First-principles data

| formula | space group | system | method | electronic density of states at the Fermi level N(EF) [states/eV per atom] | average electron speed at the Fermi level [10⁵ m/s] |
|---|---|---|---|---|---|
| GaSbP2 | #115 | under an applied pressure of 1.5 GPa | GGA-PBE | 0.451 | 5.382 |
| WSiC2 | #115 | - | rVV10 | 0.702 | 4.024 |